With r²SCAN, we obtain for Sr4SbAsO [I4mm] a powder SHG coefficient of 4.85 pm/V, a maximum SHG coefficient d for parallel pump and harmonic polarizations of 6.20 pm/V and a Miller's rule coefficient Δ of 0.024 pm/V.
Calculations on the zinc beryllium selenide ZnBeSe2 [P-4m2] with r²SCAN yield a powder SHG coefficient of 8.00 pm/V, a maximum SHG coefficient d for parallel pump and harmonic polarizations of 10.9 pm/V and a Miller's rule coefficient Δ of 0.065 pm/V.
With r²SCAN, we obtain for Ga2Se2S [Cc] a powder SHG coefficient of 16.6 pm/V, a maximum SHG coefficient d for parallel pump and harmonic polarizations of 38.1 pm/V and a Miller's rule coefficient Δ of 0.118 pm/V.
With r²SCAN, we obtain for Rb2LiAsO4 [Cmc21] a powder SHG coefficient of 0.75 pm/V, a maximum SHG coefficient d for parallel pump and harmonic polarizations of 1.12 pm/V and a Miller's rule coefficient Δ of 0.198 pm/V.
With r²SCAN, we obtain for HgIn2Se4 [I-4] a powder SHG coefficient of 54.0 pm/V, a maximum SHG coefficient d for parallel pump and harmonic polarizations of 73.8 pm/V and a Miller's rule coefficient Δ of 0.179 pm/V.
With r²SCAN, we obtain for CaHfSi2O7 [C2] a powder SHG coefficient of 0.86 pm/V, a maximum SHG coefficient d for parallel pump and harmonic polarizations of 1.24 pm/V and a Miller's rule coefficient Δ of 0.092 pm/V.
With r²SCAN, we obtain for beta-CdP2 a powder SHG coefficient of 0.00 pm/V and a maximum SHG coefficient d for parallel pump and harmonic polarizations of 0.00 pm/V.
With r²SCAN, we obtain for the rhodium niobium oxide RhNbO4 [I41md] a powder SHG coefficient of 43.3 pm/V, a maximum SHG coefficient d for parallel pump and harmonic polarizations of 51.5 pm/V and a Miller's rule coefficient Δ of 0.098 pm/V.
With r²SCAN, we obtain for Zn4SeS3 [P-43m] a powder SHG coefficient of 10.3 pm/V, a maximum SHG coefficient d for parallel pump and harmonic polarizations of 14.1 pm/V, a refractive index (RI) of 2.38 and a Miller's rule coefficient Δ of 0.102 pm/V.
With r²SCAN, we obtain for the magnesium zinc arsenide Mg2ZnAs2 [P3m1] a powder SHG coefficient of 15.2 pm/V, a maximum SHG coefficient d for parallel pump and harmonic polarizations of 28.7 pm/V and a Miller's rule coefficient Δ of 0.016 pm/V.
With r²SCAN, we obtain for Sm3AgSiS7 [P63] a powder SHG coefficient of 3.21 pm/V, a maximum SHG coefficient d for parallel pump and harmonic polarizations of 5.75 pm/V and a Miller's rule coefficient Δ of 0.016 pm/V.
With r²SCAN, we obtain for the hafnium zirconium oxide HfZrO4 [I41md] a powder SHG coefficient of 0.05 pm/V, a maximum SHG coefficient d for parallel pump and harmonic polarizations of 0.07 pm/V and a Miller's rule coefficient Δ of 0.001 pm/V.
Calculations on BiAlSe3 [Ama2] with r²SCAN yield a powder SHG coefficient of 13.4 pm/V, a maximum SHG coefficient d for parallel pump and harmonic polarizations of 20.0 pm/V and a Miller's rule coefficient Δ of 0.047 pm/V.
With r²SCAN, we obtain for the yttrium fluoride YF3 [P63cm] a powder SHG coefficient of 0.01 pm/V, a maximum SHG coefficient d for parallel pump and harmonic polarizations of 0.02 pm/V and a Miller's rule coefficient Δ of 0.002 pm/V.
With r²SCAN, we obtain for the indium gallium phosphide In7GaP8 [F-43m] a powder SHG coefficient of 57.5 pm/V, a maximum SHG coefficient d for parallel pump and harmonic polarizations of 78.6 pm/V, a refractive index (RI) of 3.108 and a Miller's rule coefficient Δ of 0.089 pm/V.
Calculations on GeSiO4 [P3121] with r²SCAN yield a powder SHG coefficient of 0.64 pm/V, a maximum SHG coefficient d for parallel pump and harmonic polarizations of 0.92 pm/V and a Miller's rule coefficient Δ of 0.147 pm/V.
Calculations on Zn2TiON2 [Cmc21] with r²SCAN yield a powder SHG coefficient of 9.33 pm/V, a maximum SHG coefficient d for parallel pump and harmonic polarizations of 19.4 pm/V and a Miller's rule coefficient Δ of 0.081 pm/V.
Calculations on IrSiS [P21] with r²SCAN yield a powder SHG coefficient of 57.1 pm/V, a maximum SHG coefficient d for parallel pump and harmonic polarizations of 127 pm/V and a Miller's rule coefficient Δ of 0.026 pm/V.
With r²SCAN, we obtain for NaHg2O2I [P6222] a powder SHG coefficient of 0.00 pm/V and a maximum SHG coefficient d for parallel pump and harmonic polarizations of 0.00 pm/V.
With r²SCAN, we obtain for the lanthanum aluminum tungsten oxide LaAlWO6 [P312] a powder SHG coefficient of 2.84 pm/V, a maximum SHG coefficient d for parallel pump and harmonic polarizations of 4.11 pm/V and a Miller's rule coefficient Δ of 0.092 pm/V.
With r²SCAN, we obtain for the bismuth zinc oxide BiZnO3 [R3] a powder SHG coefficient of 28.4 pm/V, a maximum SHG coefficient d for parallel pump and harmonic polarizations of 40.9 pm/V and a Miller's rule coefficient Δ of 0.174 pm/V.
With r²SCAN, we obtain for half-Heusler TiIrSb [F-43m] a powder SHG coefficient of 14.2 pm/V, a maximum SHG coefficient d for parallel pump and harmonic polarizations of 19.4 pm/V, a refractive index (RI) of 4.026 and a Miller's rule coefficient Δ of 0.004 pm/V.
With r²SCAN, we obtain for 15R-ZnS a powder SHG coefficient of 5.63 pm/V, a maximum SHG coefficient d for parallel pump and harmonic polarizations of 11.3 pm/V and a Miller's rule coefficient Δ of 0.066 pm/V.
Calculations on ZnIn2TeS3 [P1] with r²SCAN yield a powder SHG coefficient of 29.1 pm/V, a maximum SHG coefficient d for parallel pump and harmonic polarizations of 52.3 pm/V and a Miller's rule coefficient Δ of 0.183 pm/V.